Computed values

Calculations on SrZnOTe(1 0 0) surface in Cmc2$_1$, orthorhombic (8.5-Å-thick slab) with HSE yield a theoretical smallest valence-to-conduction band gap at the same k-point of 3.138 eV.